According to r²SCAN+rVV10, Y2CuSb4 [P-4m2] has a mean imaginary part of the interband dielectric function from 800 to 2500 nm of 19. At the r2SCAN meta-GGA level, ScPtAl4Ge2 [R-3m] shows a mean imaginary part of the interband dielectric function from 800 to 2500 nm of 18. At the r2SCAN meta-GGA level, VMoP2 [P-3m1] shows a mean imaginary part of the interband dielectric function from 800 to 2500 nm of 35. At the r2SCAN meta-GGA level, Pt2GeSi [Pmc2_1] shows a mean imaginary part of the interband dielectric function from 800 to 2500 nm of 21. At the r2SCAN meta-GGA level, Mo5Ge3 [I4/mcm] shows a mean imaginary part of the interband dielectric function from 800 to 2500 nm of 60. At the r2SCAN meta-GGA level, CoIr3 [Imm2] shows a mean imaginary part of the interband dielectric function from 800 to 2500 nm of 58. At the r2SCAN meta-GGA level, Ca2FeZnN [P4/mmm] shows a mean imaginary part of the interband dielectric function from 800 to 2500 nm of 18. At the r2SCAN meta-GGA level, Hf3IrCu2Al3 [P-62m] shows a mean imaginary part of the interband dielectric function from 800 to 2500 nm of 29. At the r2SCAN meta-GGA level, Zr2AgAu [P4mm] shows a mean imaginary part of the interband dielectric function from 800 to 2500 nm of 19. According to r2SCAN meta-GGA, Ni2HfAl [P6_3/mmc] has a mean imaginary part of the interband dielectric function from 800 to 2500 nm of 23. At the r2SCAN meta-GGA level, LaCo2B6 [Immm] shows a mean imaginary part of the interband dielectric function from 800 to 2500 nm of 27. According to r2SCAN meta-GGA, Sc2Pt4SnSi [Amm2] has a mean imaginary part of the interband dielectric function from 800 to 2500 nm of 20. According to r2SCAN meta-GGA, Ti2MoNi [P4/mmm] has a mean imaginary part of the interband dielectric function from 800 to 2500 nm of 44. At the r2SCAN meta-GGA level, NbV2W [P4/mmm] shows a mean imaginary part of the interband dielectric function from 800 to 2500 nm of 41. At the r2SCAN meta-GGA level, Ir2B3 [P6_3/mmc] shows a mean imaginary part of the interband dielectric function from 800 to 2500 nm of 38. At the r2SCAN meta-GGA level, Hf3Ga2Al2 [Immm] shows a mean imaginary part of the interband dielectric function from 800 to 2500 nm of 27.